Calculated properties

compound	space group	case	measured	method	remark	result
an adatom of Co on free-standing monolayer 2H-MoTe2	-	-	-	r2SCAN+rVV10 + spin-orbit coupling	the same atoms are lower as another defect; such values missed their lab check	charge-state transition level (0/+) referenced to the VBM 0.41 eV; charge-state transition level (0/+) under the CBM 0.62 eV; ε(+1/0) − E_vac -4.53 eV; charge-state transition level (-/0) referenced to the VBM 1.16 eV; charge-state transition level (-/0) under the CBM -0.13 eV; ε(0/-1) − E_vac -3.78 eV
Bi adatom on free-standing monolayer GaSe	-	-	-	hybrid DFT (HSE06)	such values missed their lab check	charge-state transition level (0/+) referenced to the VBM 1.08 eV; charge-state transition level (0/+) under the CBM 1.76 eV; ε(+1/0) − E_vac -5.23 eV; charge-state transition level (-/0) referenced to the VBM 3.05 eV; charge-state transition level (-/0) under the CBM -0.20 eV; ε(0/-1) − E_vac -3.26 eV
3C-silicon carbide	-	Sc on the C site (Sc(C))	-	r2SCAN with HSE06 band edges	less sure for a partly filled d or f shell; this method missed its lab check	charge-state transition level (+/2+) referenced to the VBM 1.14 eV; charge-state transition level (+/2+) under the CBM 1.08 eV
alpha-quartz silica	P3_221, #154	interstitial H complexed with a native O interstitial (H(i)–O(i)), net magnetization 0 μB (q = +1), 1 μB (q = 0), metastable geometry for q = 0	-	hybrid DFT (HSE06)	-	charge-state transition level (0/+) referenced to the VBM 2.34 eV; charge-state transition level (0/+) under the CBM 5.49 eV
extra La atom in hydrogenated amorphous silicon carbide (SiC:H) with 42% H	-	mean over the most stable site of each cell	-	DFT (r2SCAN)	not checked against measurements; the glass is a bond-switching model; charge or spin leaves the guest in some cells	charge-state transition level (0/+) referenced to the VBM 1.99 eV
cubic boron arsenide	-	interstitial H (H(i)), most stable configuration of each charge state	-	hybrid DFT (HSE06)	not checked against measurements	charge-state transition level (0/+) referenced to the VBM 0.63 eV; pressure coefficient of the (+1/0) transition level relative to the valence band maximum 7 meV/GPa; d[E_C − ε(+1/0)]/dP -13 meV/GPa
AlN (aluminum nitride)	-	interstitial Co (Co(i))	-	hybrid DFT (HSE06)	a lower state may be missing; less sure for a partly filled d or f shell; a charge may not be stable; the host's gap may be too narrow; this method missed its lab check	charge-state transition level (2+/3+) referenced to the VBM 0.04 eV; charge-state transition level (2+/3+) under the CBM 5.56 eV
GaN (gallium nitride)	-	interstitial Ir (Ir(i)), most stable configuration of each charge state	-	DFT (r2SCAN)	not checked against measurements	charge-state transition level (0/+) referenced to the VBM 1.68 eV; pressure coefficient of the (+1/0) transition level relative to the valence band maximum 4 meV/GPa; d[E_C − ε(+1/0)]/dP 32 meV/GPa
Si (silicon)	-	interstitial Fe (Fe(i))	-	DD-RSH-CAM	a lower state may be missing; a less sure level; not converged with the cell's size; less sure for a partly filled d or f shell; a charge may not be stable; this method missed its lab check	charge-state transition level (+/2+) referenced to the VBM 0.22 eV; charge-state transition level (+/2+) under the CBM 0.87 eV
ZnInGaO4	R3m	P on Ga's site	-	HSE06 + a hydrogenic model with r2SCAN's band mass	the host's gap may be too narrow	charge-state transition level (+/2+) referenced to the VBM 2.93 eV; charge-state transition level (+/2+) under the CBM 0.11 eV; charge-state transition level (0/+) referenced to the VBM 3.01 eV; charge-state transition level (0/+) under the CBM 0.03 eV
β-Ga2O3	C2/m	Au on Ga's site, on the 4i site with 6 O neighbours at a mean 2.00 Å	-	DD-RSH-CAM	spin-orbit coupling matters here, and is left out; less sure for a partly filled d or f shell; the host's gap may be too wide	charge-state transition level (+/2+) referenced to the VBM 2.15 eV; charge-state transition level (+/2+) under the CBM 3.59 eV; charge-state transition level (0/+) referenced to the VBM 2.86 eV; charge-state transition level (0/+) under the CBM 2.88 eV; charge-state transition level (-/0) referenced to the VBM 4.03 eV; charge-state transition level (-/0) under the CBM 1.72 eV
alpha-silicon nitride	-	Ca on the Si site (Ca(Si)), 6c site, 4-fold coordinated by nitrogen, average site–N distance 1.74 Å	-	DD-RSH-CAM	-	charge-state transition level (0/4+) referenced to the VBM 1.36 eV; charge-state transition level (0/4+) under the CBM 5.89 eV; charge-state transition level (-/0) referenced to the VBM 1.78 eV; charge-state transition level (-/0) under the CBM 5.47 eV; charge-state transition level (2-/-) referenced to the VBM 3.52 eV; charge-state transition level (2-/-) under the CBM 3.73 eV
1T-hafnium disulfide	P-3m1, #164	interstitial C (C(i))	-	DD-RSH-CAM	a lower state may be missing; this method missed its lab check	charge-state transition level (3+/4+) referenced to the VBM 0.57 eV; charge-state transition level (3+/4+) under the CBM 1.47 eV; charge-state transition level (+/3+) referenced to the VBM 0.76 eV; charge-state transition level (+/3+) under the CBM 1.29 eV; charge-state transition level (0/+) referenced to the VBM 0.77 eV; charge-state transition level (0/+) under the CBM 1.27 eV
ScAl7N8	Cm	As on Sc's site, an ordered alloy	-	DD-RSH-CAM	-	charge-state transition level (0/2+) referenced to the VBM 4.16 eV; charge-state transition level (0/2+) under the CBM 1.86 eV; charge-state transition level (2-/0) referenced to the VBM 5.34 eV; charge-state transition level (2-/0) under the CBM 0.68 eV
InP (indium phosphide)	-	Mg on the In site (Mg(In))	InP (F-43m): defect level above the valence band = 41 meV (for Mg, acceptor)	r2SCAN+rVV10 with HSE06 band edges + a hydrogenic model with r2SCAN's band mass	this method missed its lab check	charge-state transition level (-/0) referenced to the VBM 0.04 eV; charge-state transition level (-/0) under the CBM 1.37 eV
Si2ON2 (disilicon dinitride oxide)	Cmc2_1, #36	vanadium on the Si site	-	r2SCAN with HSE06 band edges	less sure for a partly filled d or f shell; the host's gap may be too narrow; this method missed its lab check	charge-state transition level (0/+) referenced to the VBM 2.08 eV; charge-state transition level (0/+) under the CBM 4.54 eV; charge-state transition level (-/0) referenced to the VBM 3.64 eV; charge-state transition level (-/0) under the CBM 2.97 eV